Calculated properties

crystal & symmetry & system & theory & remark & result & expt. \\
\hline
MgHg2Zn3Te6 & Pmm2 & at 2 GPa & evGW0@r2SCAN & - & computed Eg^dir 1.698 eV & - \\
tetragonal B7NP6 & #119 & - & r2SCAN+D3(BJ) & - & computed Eg^dir 0.757 eV & - \\
trigonal cadmium sulfide (CdS) & #156 & - & DFT-r2SCAN & - & computed Eg^dir 1.450 eV & CdS (P63mc): band gap 2.4 eV (295 K) \\
orthorhombic PbSnMgTe3 & #44 & - & DFT-HSE06 & - & computed Eg^dir 1.347 eV & - \\
Te2Se & R3m & +2.4% biaxial strain in the (0001) plane & M05-2X & - & computed Eg^dir 2.561 eV & - \\
tetragonal ordered In0.5Ga0.375Al0.125As & #115 & +1.5% uniaxial strain along [110] & DFT-HSE06 & - & computed Eg^dir 0.809 eV; strain energy per atom 1.084 meV atom⁻¹; uniaxial stress σ (positive in tension) 0.989 GPa & - \\
MgTiTe2 & P63/mmc & on the lattice of MgZrTe2 & DFT-PBEsol & doubtful: the gap is so narrow that the bands may be crossed or inverted & computed Eg^dir 0.121 eV & - \\
triclinic C14H12O8S4 & #2 & -0.5% uniaxial strain along [001] & DD-r2SCANH & - & computed Eg^dir 2.784 eV & - \\
tetragonal mercury(II) molybdate (HgMoO4) & #88 & - & DFT-HSE06 & - & computed Eg^dir 3.038 eV & - \\
HgCl & I4/mmm & - & HSE06+D3 & - & computed Eg^dir 4.132 eV; mh* (harmonic average over directions) 1.318 m_0 & - \\
Ba2UZnO6 & Fm-3m & - & DSH & - & computed Eg^dir 4.906 eV & - \\
tetragonal ZnAl2HfN4 & #121 & - & DD-r2SCANH & - & computed Eg^dir 4.951 eV & - \\